Calculated properties

[GGA-PBEsol] trigonal ordered Ga0.5In0.5P (P3m1, #156): compression modulus = 73 GPa
[GGA-PBEsol] trigonal ordered Cd0.5Zn0.5S (P3m1, #156): compression modulus = 67 GPa